First-principles data

When a single Cl dopant replacing a host atom 4.3 Å under the Rh(111) surface is calculated with RPBE on rescaled rev-vdW-DF2 geometries (remark: the same calculation in rev-vdW-DF2 missed its lab check on pure metals), the ΔE for host + HCl(g) → host with Cl replacing one Rh + ½ H2(g) + Rh(s) is 3.97 eV.
We ran DLPNO-CCSD(T)/CBS//B3LYP-D4 plus ωB97M-V/SMD solvation with no outer waters on the reaction [WO2(OH)2(H2O)2] + C6H6O2 ⇌ [WO(C6H4O2)(OH)2(H2O)] + 2 H2O in aqueous solution (ligand, in any protonation state: catecholate) (remark: not checked against measurements, and ωB97M-V/SMD's mean absolute error on binding constants is 8.1 log units) and found that its logarithmic equilibrium constant log K at 25 °C is 1.9.
We ran HSE06 ΔSCF on r2SCAN+rVV10 geometries on a C atom (in CO2; bonded to 2 O, and to O of the surface) of reacted CO2 (inserted into a surface Si-O bond) on a-SiO2 (4.1 OH/nm²) (surface concentration Γ = 0.69 nm⁻²) (remark: its lab check passed, but had no case like this; one small patch, and a learned potential made the glass; the surface is metastable, as it has a lower form; other products may be lower; less sure, as electrons probably drifted into a level that the hole pulls down) and found that its carbon 1s ionisation energy referred to the adsorbate-free surface's vacuum level after calibration against a single measured line is 297.01 eV.
When a C atom occupying a N lattice site in h-boron nitride (at the measured lattice, charge 0, spin 1/2, about D3h symmetry, nucleus: B with 3 N at 1.44 to 1.45 Å, 3.85 Å from the atom with the most spin, mean of 6 alike) is calculated with hybrid DFT (HSE06) (remark: in a test radical the isotropic part was over 25% off the all-electron value), the principal ¹¹B hyperfine coupling constant of smallest magnitude is -0.73 MHz, the ¹¹B principal hyperfine component A_2 (intermediate in magnitude) is -1.83 MHz, the largest-magnitude principal value of A(¹¹B) is -1.94 MHz and the core spin-polarisation contribution to the ¹¹B Fermi contact term is 0.13 MHz.
When an O atom (bonded to 2 In and 1 Ga; 2.80 Å from the defect) at interstitial H (charge -1; as a hydroxyl; nearest metals In at 2.6 Å, Ga at 2.7 Å, In at 2.7 Å, In at 3.1 Å and Zn at 3.2 Å) in amorphous In-Ga-Zn oxide (In:Ga:Zn = 10:1:1) is calculated with HSE06 on r2SCAN geometries (remark: such values missed their lab check; a learned potential made the glass; metals trap two of the electrons, and in HSE06 such forms are almost never as stable as charge +1; includes a lasting rearrangement of the glass), the nuclear quadrupole coupling constant C_Q of ¹⁷O is 5.49 MHz.
When the gas-phase reaction Si(NMe2)3(OtBu) → Si(NMe2)3(OH) + Me2C=CH2 is calculated with transition-state theory on ωB97M(2)//PBE0-D3(BJ) (remark: not checked against measurements), the common logarithm of the unimolecular rate coefficient in the high-pressure limit (s⁻¹), 200 °C is -12.8, the common logarithm of the unimolecular rate coefficient in the high-pressure limit (s⁻¹), 300 °C is -8.1 and the common logarithm of the unimolecular rate coefficient in the high-pressure limit (s⁻¹), 400 °C is -4.8.
When the gas-phase reaction PH2(SH) → PH + H2S is calculated with ωB97M(2)//PBE0-D3(BJ) (remark: not checked against measurements), the ΔH(298 K) of reaction is 219.9 kJ/mol.
When tetragonal Mo3B2 (space group P4/mbm, No. 127) is calculated with RPBE + Boltzmann transport (remark: the same calculation in r2SCAN missed its lab check), the electrical resistivity due to phonon scattering at 295 K, current along a is 20.3 uOhm cm, the ρ_ph along the c axis at 295 K is 31.5 uOhm cm and the direction-averaged phonon-limited resistivity at 295 K is 23.1 uOhm cm.
We ran CCSD(T)//ωB97X-D3(BJ) on gaseous SF4Cl (name: chlorotetrafluorosulfur) and found that its first adiabatic ionization energy is 9.24 eV and its EA (adiabatic) is 4.33 eV.
We ran ωB97M-V/SMD//B3LYP-D4 on the Si-N cleavage reaction in silicon nitride wet etching by aqueous H2PO4⁻ (model cluster SiF3-NHSiH3) (associative pathway, 3 additional explicit waters, etchant concentration 1 mol/L) (remark: this method missed its lab check) and found that its E_el(INT3, adduct) − E_el(separated reactants) is -119.6 kJ/mol, its E_el(TS4, Si–N cleavage) − E_el(separated reactants) is -72.5 kJ/mol and its E_el(product complex) − E_el(separated reactants) is -115.6 kJ/mol.
When H interstitial near the amorphous Al2O3/amorphous In3GaZn2O8 interface (depth of 0.2 Å in amorphous Al2O3 from interface 2, 1 O neighbor(s) in charge state +1, 1 Ga neighbor(s) in charge state -1, E_F = E_VBM of a-In3GaZn2O8, referenced to molecular H2) is calculated with hybrid DFT (HSE06) (remark: one site in one model; its depth differs with its charge; not checked against measurements), the formation energy for a defect charge of +1 is -3.19 eV.
When the reaction Al-O + H2 → Al-H + H-O of one molecule with one Al-O bond in amorphous Al2O3 (at one 1.83 Å bond picked for a low transition state and for a low product, with the attacked Al bonded to 5 O, and the leaving O to 3 Al at angles of 118° and 148° to the bond) is calculated with PBE0-D3(BJ) on r2SCAN+rVV10 geometries (remark: barely checked against measurements; a learned potential made the glass; other bonds change too; probably about 0.2 eV too low, to judge by coupled cluster on molecules; the search is unsure in glasses with a metal), the energy barrier relative to the most stable pre-reaction complex at the bond is 0.30 eV.
We ran r2SCAN ΔSCF on a hydroxyl's O at interstitial H (charge -1; with two electrons trapped on metals) in amorphous In-Ga oxide (In:Ga = 3:1) (remark: a learned potential made the glass; most sites may ionize in a larger cell; some sites aren't minima in HSE06; some sites include a lasting rearrangement of the glass; most sites are probably less stable than at charge +1) and found that its 1-standard-deviation spread of the O 1s XPS chemical shift over 15 sites is 0.45 eV.
When an O atom (bonded to 3 In and 1 Ga; 3.88 Å from the defect) at an O vacancy holding two H (charge +2; as one H on metal and a hydroxyl; the missing O was bonded to 4 In; nearest metals In at 2.1 Å, In at 2.2 Å, In at 2.3 Å, In at 2.6 Å and In at 3.6 Å) in amorphous In-Ga oxide (In:Ga = 2:1) is calculated with DFT (r2SCAN) (remark: not checked against measurements; a learned potential made the glass; without the cell's charged background, about 0.2 eV higher per unit of positive charge; with the core hole its sign may differ), the initial-state O 1s core-level binding energy shift relative to the O average in the defect-free film is 1.04 eV and the ΔE_B(O 1s, initial state) with respect to the same site in the defect-free cell is 0.36 eV.
When Co at a substitutional site in diamond cubic silicon (space group Fd-3m, No. 227) (neutral charge state with 1 unpaired electron) is calculated with r2SCAN + T-matrix (remark: not checked against measurements; leaves out scattering by the defect's spin or reorientation; rough, as its electronic state depends on the k-points), the resonant frequency of phonon–defect scattering is 1.7 THz.
We ran PBEsol ΔSCF on r2SCAN+rVV10 geometries on a C atom (bonded to 2 H and 2 C; 2.4 Å above the adsorbate-free surface's top heavy atom; one of 3 alike) of intact adsorbed HexSH on hydroxylated m-HfO2(-111) with terminal and bridging OH coverages of 2.3 and 2.3 nm⁻² (surface concentration Γ = 0.76 nm⁻²) (remark: its lab check passed, but had no case like this) and found that its carbon 1s ionisation energy referred to the adsorbate-free surface's vacuum level after calibration against a single measured line is 289.86 eV.
We ran RPBE//r2SCAN+rVV10 on the reaction Mg* + 2 Cl* + NH3(g) → Mg vacancy + MgCl(NH2)(g) + HCl(g) at a top Mg atom (originally bonded to 5 Cl) on MgCl2(10-14) surface (simulation cell with a 1.56 nm² cross-section parallel to the surface) (remark: r2SCAN+rVV10 missed its lab check on which materials etch) and found that its overall reaction energy per removed atom is 3.44 eV.
When gaseous ZrEtCl2 (name: dichloro(ethyl)zirconium) is calculated with B2GP-PLYP-D3(BJ)//ωB97X-D3(BJ) (remark: not checked against measurements; a ground state's spin is unsure), the adiabatic electron affinity (anion optimises to a rearranged structure) is 0.99 eV and the vertical electron detachment energy of the rearranged anion is 1.11 eV.
We ran LAK on r2SCAN geometries on an O atom (bonded to 1 In and 2 Ga at 1.84 to 2.15 Å) in amorphous multicomponent oxide with In, Ga and Zn cations in a mole ratio of 1:1:2 (pristine structure from quench run 6) (remark: such values missed their lab check; a learned potential made the glass) and found that its nuclear quadrupole coupling constant C_Q of ¹⁷O is -3.83 MHz.
When an O atom (neighbours Zn at 1.99 Å (which has 4 O), Zn at 2.00 Å (4 O), Ga at 2.06 Å (5 O), In at 2.25 Å (5 O); 2.3 Å from the defect) at an O vacancy (charge +2; the missing O was bonded to 1 In, 1 Ga and 2 Zn; nearest metals Zn at 1.8 Å, Zn at 1.8 Å, Ga at 2.7 Å, In at 3.0 Å and Zn at 3.0 Å) in a-InGaZnO4 (cooling rate 3 K/ps) is calculated with r2SCAN with half a core hole (remark: such values missed their lab check; a learned potential made the glass; includes a lasting rearrangement of the glass), the O K-edge XANES onset shift (same atom, with defect minus without) is -0.27 eV and the shift of the intensity-weighted mean energy of the O K-edge absorption vs. the same atom with the defect absent is -0.28 eV.
We ran LAK on r2SCAN geometries on an O atom (bonded to 3 In and 1 Ga at 2.03 to 2.39 Å) in amorphous multicomponent oxide with In, Ga and Zn cations in a mole ratio of 4:1:1 (pristine structure from quench run 4) (remark: such values missed their lab check; a learned potential made the glass) and found that its nuclear quadrupole coupling constant C_Q of ¹⁷O is 1.41 MHz.
When an O atom (bonded to 1 Ga and 3 Zn; 2.69 Å from the defect) at interstitial H (charge +1; as a hydroxyl; nearest metals Zn at 2.4 Å, Zn at 2.5 Å, In at 2.5 Å, Zn at 2.5 Å and Ga at 2.6 Å) in amorphous multicomponent oxide with In, Ga and Zn cations in a mole ratio of 5:1:6 is calculated with DFT (r2SCAN) (remark: not checked against measurements; a learned potential made the glass; without the cell's charged background, about 0.2 eV higher per unit of positive charge; with the core hole its sign may differ), the initial-state O 1s core-level binding energy shift relative to the O average in the defect-free film is 0.27 eV and the ΔE_B(O 1s, initial state) with respect to the same site in the defect-free cell is 0.12 eV.
We ran r2SCAN ΔSCF on r2SCAN+rVV10 geometries on an F atom (bonded to Si, and to W of the surface; F-Si 1.70 Å, F-surface W 2.22 Å) of intact adsorbed SiF4 on pristine W(110) (surface concentration Γ = 0.88 nm⁻²) (remark: not checked against measurements; partly dissociated, with a bond stretched by over 18%; at best metastable, as a reacted form is lower) and found that its F 1s CLS vs. Si-bonded F in gas-phase SiF4 (WF of the adsorbate-free surface added) is -3.86 eV, its initial-state component of the F 1s binding energy shift with respect to F bound to Si in gaseous SiF4, vacuum-referenced by adding the adsorbate-free surface's work function is -0.11 eV and its final-state term of ΔBE(F 1s) vs. F bonded to Si in gas-phase SiF4, after adding the work function Φ of the adsorbate-free surface is -3.75 eV.
When hexagonal Rh3Nb (space group P6_3/mmc, No. 194) (geometry optimized at the r²SCAN level) is calculated with PBEsol + Boltzmann transport with a constant mean free path (remark: the same calculation in r2SCAN missed its lab check; may not be converged), the low-field ordinary Hall constant at 295 K for a field applied along the a direction (positive if hole-like) is 0.588 ×10⁻¹⁰ m³/C, the normal Hall coefficient at 295 K in a weak magnetic field parallel to c (negative for n-type conduction) is 2.88 ×10⁻¹⁰ m³/C and the ordinary Hall effect (OHE) coefficient averaged over orientations at 295 K (weak field, negative for electrons) is 1.35 ×10⁻¹⁰ m³/C.
When a Ga atom (with a share of the trapped electrons; neighbours O at 1.85, 1.87 and 1.90 Å; nearest metal In at 2.57 Å; 3.33 Å from the defect) at interstitial H (charge -1; as a hydroxyl; nearest metals Ga at 2.4 Å, Ga at 2.5 Å, Zn at 2.6 Å, Zn at 2.7 Å and In at 2.8 Å) in amorphous multicomponent oxide with In, Ga and Zn cations in a mole ratio of 1:3:2 is calculated with DFT (r2SCAN) (remark: a learned potential made the glass; metals trap two of the electrons, and in HSE06 such forms are almost never as stable as charge +1), the n_s(defect) − n_s(no defect) within the same atom's sphere is 0.08.
When Zr3As2 (space group Pnma) (r2SCAN structure, axes b < c < a) is calculated with HSE06 + Boltzmann transport with a constant relaxation time (remark: the same calculation in r2SCAN missed its lab check on Hall coefficients for a constant mean free path; a component's sign depends on the scattering that is assumed), the low-field ordinary Hall constant at 295 K for a field applied along the a direction (positive if hole-like) is -7.33 ×10⁻¹⁰ m³/C, the ordinary Hall effect (OHE) coefficient in a weak b-axis magnetic field at 295 K (negative for electrons) is -38.8 ×10⁻¹⁰ m³/C, the normal Hall coefficient at 295 K in a weak magnetic field parallel to c (negative for n-type conduction) is 4.98 ×10⁻¹⁰ m³/C and the ordinary Hall effect (OHE) coefficient averaged over orientations at 295 K (weak field, negative for electrons) is -13.7 ×10⁻¹⁰ m³/C.
When the reaction RuH(PF3)3* → RuH(PF3)2* + PF3* on Al-terminated RuAl(100) is calculated with rev-vdW-DF2 (remark: this method puts whole depositions too far uphill; an adsorbate has partly split), the ΔE_rxn (species adsorbed separately) is -1.02 eV.
We ran PBE0-D3(BJ)//ωB97X-D3(BJ) on the reactant-side complex (gas-phase oxidative addition, IrCl(CO)3 + NH3 → IrH(NH2)Cl(CO)3) (in the singlet electronic state) (remark: not checked against measurements) and found that its H_rel (298 K, separated reactants as zero) is -26.1 kJ/mol.
We ran PBE0-D3(BJ) on the gas-phase reaction Ge(OEt)4 + H2S → Ge(OEt)3(SH) + EtOH (remark: not checked against measurements) and found that its ΔH(298 K) of reaction is -10.6 kJ/mol and its reaction entropy change at 298 K, 1 bar is 39 J/(mol K).
We ran r2SCAN + transition-state theory with a kT/h prefactor on V_O defect in the interface region of a-HfO2 on a-Al2O3 (0.9 Å into the amorphous HfO2 from interface 1, total charge +2, reaction: H in the O vacancy + H on a nearby anion → the vacancy + H2) (remark: one path at one site in one model; may include a change elsewhere in the stack; not checked against measurements) and found that its log10(k_forward [s⁻¹]), ZPE included, at 125 °C is 0.3 and its log10(k_forward [s⁻¹]), ZPE included, at 400 °C is 5.7.
When Al(CH3)2Br(ads) → Al(CH3)Br(ads) + CH3(ads) on Mo(111) is calculated with optB88-vdW//rev-vdW-DF2 (remark: this method puts whole depositions too far uphill), the ΔE_rxn (species adsorbed separately) is 0.07 eV.
We ran HISS on an Ag atom occupying a Zn lattice site in zincite (zinc oxide) (spin state with total moment 2 μB for defect charge +1 and 1 μB for defect charge 0) (remark: this method missed its lab check) and found that its transition level ε(0/+1) measured from the VBM is 0.48 eV and its transition level ε(0/+1) measured down from the CBM is 2.98 eV.